Simulation summary

We ran rVV10 on C₁₄H₁₄N₄O₆ [P-1] (at 3 GPa) and found that its calculated bandgap energy is 1.80 eV. We ran revTPSS on ordered Hf₀.₂₅Ti₀.₇₅O₂ [C2/m] and found that its calculated E_g^dir is 2.052 eV. When A15 Ta₃Sn (at 6 GPa) is calculated with HSE06, the average DOS within approximately ±0.2 eV of the Fermi level is 0.727 states/eV per atom. When Na₂SeO₄ [Cmcm] (on the lattice of Na2SO4) is calculated with HSE06@PBE, the calculated bandgap energy is 5.57 eV. We ran r2SCAN on Zn₂Pb₂SnSe₅ [I4/mmm] (at 4 GPa) and found that its lattice constant a is 4.090 angstrom, its unit cell dimension c is 28.10 angstrom, its ρ is 7.480 g/cm3, its avg. NN distance r_NN is 2.639 angstrom and its mean distance d_avg of the 6 nearest atoms from the Zn site is 2.778 angstrom. We ran r2SCAN on AgAlS₂ [Aem2] (remark: doubtful: it includes the strain energy of another functional's geometry) and found that its energy per atom referenced to the I-42d atomic arrangement is 70.26 meV atom⁻¹. When CaGeF₆ [P-31c] is calculated with r2SCAN, the formation enthalpy is -3.30 eV atom⁻¹. We ran PBEsol on Li2Ta2SeTe3 [P3m1] and found that its hole conductivity effective mass (directional harmonic mean) is 0.818 mₑ. We ran SevenNet-l3i5 (machine-learned potential) on Mn₃Ge [Pm-3m] (+4.5% shear strain between [001] and [110]) and found that its strain-induced change in total energy is 7.471 meV atom⁻¹ and its τ is 4.321 GPa. When SnSi₅Ge₆ [C222] is calculated with vdW-DF3-opt2, the volume is 22.5 Å3/atom. We ran r2SCAN on TiNi₃Ge₂ [P6₃/mmc] and found that its lattice constant a is 4.005 angstrom, its unit cell dimension c is 10.86 angstrom, its ρ is 8.129 g/cm3 and its avg. NN distance r_NN is 2.425 angstrom. We ran HSE06 on Gd₄PtHg₂Ga [Pmmm] (-2.25% uniaxial strain along [010]) and found that its volume is 24.5 Å3/atom. When Hf₂Mn [C2/m] is calculated with PET-OMat-S (machine-learned potential), the formation enthalpy is -0.04 eV atom⁻¹. When Pd₉AuSn₂ [P4/mmm] is calculated with PBEsol, the incompressibility is 184 GPa. When NiAg₈In₅ [Amm2] is calculated with r²SCAN+rVV10, the average DOS within approximately ±0.4 eV of the Fermi level is 0.329 states/eV per atom. We ran PET-MAD-S 1.6 (machine-learned potential) on Au₂CuBi [Fm-3m] and found that its formation enthalpy is 0.24 eV atom⁻¹. When CeIrAl₄Ga₂ [P4/mmm] (at 3 GPa) is calculated with HSE06, the calculated bandgap energy is 0.00 eV. When ZrNbMn₂ [P4/mmm] is calculated with MGGAC, the average DOS within approximately ±0.2 eV of the Fermi level is 0.645 states/eV per atom, the DOS spin polarization near E_F is -47.40 % and the largest single-site spin moment (m_max) is 0.459 μB. When TiIr₂B₄ [Immm] is calculated with PBEsol, the calculated bandgap energy is 0.00 eV. When ScAuSn [P-62m] is calculated with r²SCAN+SOC (remark: doubtful: it includes the strain energy of another functional's geometry), the formation enthalpy is -0.69 eV atom⁻¹. We ran r2SCAN on C [C2/m] (+1% uniaxial strain along [100], other dimensions held) and found that its avg. NN distance r_NN is 1.530 angstrom, its smallest first-neighbour distance of carbon is 1.520 angstrom and its largest C–ligand distance in the first coordination shell is 1.597 angstrom. We ran MGGAC on Ti₆Al₃C₂N [P6₃22] (+1.5% biaxial strain in the (0001) plane, other dimensions held) and found that its average DOS within approximately ±0.4 eV of the Fermi level is 0.375 states/eV per atom. When MgAu₂Ga [P6₃/mmc] (+1.5% biaxial strain in the (11-20) plane) is calculated with WC, the calculated bandgap energy is 0.00 eV. When Bi-IV (-2.25% biaxial strain in the (010) plane, other dimensions held) is calculated with HSE06, the calculated bandgap energy is 0.00 eV. Experiment gives Bi (phase not stated) a band gap of 0.8 eV (monolayer, planar honeycomb bonded to SiC(0001), topologically nontrivial gap). When BiSbOS₂ [P4/nmm] is calculated with r²SCAN+D3(BJ), the electron band mass is 0.11 mₑ. We ran r²SCAN+rVV10 on NbWMo₂Rh₂ [Imm2] and found that its average DOS within approximately ±0.2 eV of the Fermi level is 0.829 states/eV per atom. We ran PET-OMAD-S (machine-learned potential) on Cs₂NbI₆ [Fm-3m] (+1.2% biaxial strain in the (110) plane) and found that its volume is 40.9 Å3/atom. We ran HSE06 on PbCd2ZnSe4 [P1] (Cm order with 54% unlike pairs) and found that its volume is 28.2 Å3/atom. We ran rVV10 on C₉H₉NO₂ [P-1] (+1.2% biaxial strain in the (001) plane) and found that its strain-induced change in total energy is 0.218 meV atom⁻¹ and its average in-plane stress (tensile positive) is 0.306 GPa. We ran r²SCAN+D3(BJ) on C₈H₁₈N₂S₄ [C2/m] and found that its hole conductivity effective mass (directional harmonic mean) is 2.740 mₑ. When BaRu₃Ni₂ [P6/mmm] is calculated with r2SCAN, the formation enthalpy is 0.41 eV atom⁻¹. When Co₄Pt₃Ni₃ [P3m1] is calculated with HSE06 (remark: doubtful: the cell isn't fully relaxed), the calculated bandgap energy is 0.00 eV.